Task: estimate the EAM (force field) result for Ni7Ag (Fm-3m).
Answer: incompressibility 144 GPa

Q: What does DFT-r2SCAN give for ScTa₂Ga₄ (I4/mmm)?
A: The c33 is 275.3 GPa, the c44 is 71.52 GPa, the Poisson's ratio (Hill) is 0.257, the speed of sound (longitudinal, polycrystalline) is 5.076 km s⁻¹, the vt (polycrystal) is 2.905 km s⁻¹ and the θD from the mean sound velocity is 373.0 K.

Q: What does DFT (LDA) give for ordered Sn₀.₅Ge₀.₅Se₀.₂₅Te₀.₇₅ (Cm) (+1.5% shear strain between [010] and [001])?
A: The calculated energy band gap is 0.36 eV.

Task: estimate the HSE06@PBE result for Zn₃SSeTe (Imm2) (-1.5% uniaxial strain along [010]).
Answer: calculated energy band gap 1.90 eV

Task: estimate the DFT (LDA) result for Cs4CrSnBr12 (R-3m).
Answer: average DOS within approximately ±0.4 eV of the Fermi level 0.668 states/eV per atom, near-EF spin polarization 33.88 % and maximum local spin moment 2.145 Bohr magnetons

Task: estimate the DFT-r2SCAN result for Ti₂RhNiAg₂Al₂ (Fmm2).
Answer: formation energy from the elements -0.33 eV per atom

Q: What does DFT-PBEsol give for YNi₇Al₄ (Pm)?
A: The formation energy from the elements is -0.47 eV per atom.

Task: estimate the DFT-r2SCAN result for KBa₂O₆I (R-3).
Answer: me* 0.62 m_e